Li3Sc2Ir3 (P4/mmm) was studied in r²SCAN, where its shear modulus G equals 45 GPa and its Young's modulus (Y) equals 112 GPa.

Ti<sub>3</sub>O<sub>3</sub>N<sub>2</sub> (Cmcm) was studied in the study of doping limits (r2SCAN, against HSE06's band edges), where its p-type doping limit above the VBM equals 2.03 eV and its n-type dopability limit below the conduction-band minimum (CBM) equals 0.77 eV.

cuprite (Cu<sub>2</sub>O) was studied in r2SCAN+U+rVV10, where its calculated energy gap equals 0.97 eV. Experiment gives it a band gap of 2.16 eV.

SnSrN<sub>2</sub> (R-3m) was studied in the study of doping limits (r2SCAN+rVV10, against HSE06's band edges), where its p-type doping limit above the VBM equals 1.25 eV and its n-type dopability limit below the conduction-band minimum (CBM) equals -0.01 eV.

Within r²SCAN, the (0001) surface of Pt4Si (R-3m) is found to have a WF of 5.27 eV.

the (100) HfCa<sub>2</sub>O<sub>4</sub> surface (Pmc2<sub>1</sub>) was studied in r²SCAN, where its surface energy γ equals 1.00 J m⁻².

HgPt<sub>4</sub>La (F-43m) was studied in LDA, where its bulk modulus K equals 192 GPa.

Zr(TeO3)2 (P41212) was studied in r²SCAN, where its volumetric mass density equals 5.05 g/cm3, its E<sub>compound</sub> − E<sub>competing</sub> phases equals 47 meV per atom and its E<sub>coh</sub> equals 4.95 eV/atom.

the (001) In<sub>2</sub>S<sub>3</sub> surface (I4<sub>1</sub>/amd) was studied in r²SCAN, where its surface energy γ equals 0.25 J m⁻².

Sr<sub>4</sub>Ba<sub>3</sub>Ge<sub>13</sub> (Cmcm) was studied in r²SCAN, where its magnetic moment per atom equals 0.00 μ_B/atom.

the (10-11) Cu<sub>3</sub>Co<sub>4</sub>Hf<sub>4</sub>Mg<sub>3</sub>Sb<sub>7</sub> surface (R3) (treated as non-magnetic) was studied in r²SCAN (remark: may be polar), where its surface energy γ equals 1.43 J m⁻².

Within r²SCAN, Ba4MnRh4Cu (P2/m) (remark: the magnetic order is undecided) is found to have a magnetic moment per atom of 0.05 μ_B/atom.

Within r2SCAN+U, Co<sub>3</sub>As<sub>2</sub>O<sub>6</sub> (Pbam) is found to have a shear modulus G of 17 GPa and a Young's modulus (Y) of 46 GPa.

Within r²SCAN, LuSc3Sb4 (Pm-3m) is found to have a volumetric mass density of 6.30 g/cm3, an E<sub>compound</sub> − E<sub>competing</sub> phases of 11 meV per atom, an E<sub>coh</sub> of 4.44 eV/atom and a DOS at E<sub>F</sub> of 0.14 per eV per atom.

TiGaAlGe (P4/nmm) was studied in LDA, where its ΔH<sub>f</sub> equals -0.40 eV/atom.

Within r²SCAN, the (111) GaCo<sub>6</sub>W surface (Fm-3m) is found to have a surface energy γ of 2.08 J m⁻².

Mn2Pd7I (I4/mmm) was studied in r²SCAN, where its magnetic moment per atom equals 0.01 μ_B/atom.

Within r²SCAN, the (10-10) Ru<sub>2</sub>Si surface (P-62m) is found to have a WF of 4.60 eV.

GeSi<sub>5</sub> (Cmc2<sub>1</sub>) was studied in HSE06+D3, where its magnetic moment per atom equals 0.00 μ_B/atom.

Within r2SCAN+rVV10, Al<sub>4</sub>La<sub>14</sub>Ba<sub>2</sub>O<sub>5</sub>Te<sub>2</sub> (I4/mmm) is found to have a magnetic moment per atom of 0.00 μ_B/atom.

the (11-20) Ga<sub>2</sub>SeS surface (R3m) was studied in r2SCAN+rVV10, where its surface energy γ equals 0.88 J m⁻².

ReAs<sub>2</sub> (P6<sub>3</sub>/mmc) (face: (0 0 1)) was studied in r2SCAN, with faces that a learned potential relaxed and DFT didn't, where its 5 nm particle formation energy from slabs optimized with a machine learning potential rather than DFT equals 0.148 eV/atom.

Within a calculation of effective masses (r2SCAN on HSE06's structure, without spin-orbit coupling), SnHfBa<sub>2</sub>O<sub>6</sub> (Fm-3m) is found to have an energy separation between the CBM and the opposite-spin conduction band edge of 0.00 eV, a splitting between the lowest and next conduction bands at the conduction band minimum of 0.51 eV, a smallest separation ΔE<sub>min</sub> to the next band for near-edge hole states of 0.00 eV, an effective hole mass m<sub>h</sub>* along the direction of smallest mass of 2.02 mₑ, a hole effective mass in the heaviest direction of 2.02 mₑ and an abs(E<sub>v</sub>↑ − E<sub>v</sub>↓) of 0.00 eV.

the (100) Sn<sub>5</sub>Cu<sub>2</sub>Pt<sub>3</sub>Hf<sub>3</sub>Sc<sub>2</sub> surface (C2) was studied in r²SCAN, where its surface energy γ equals 1.89 J m⁻².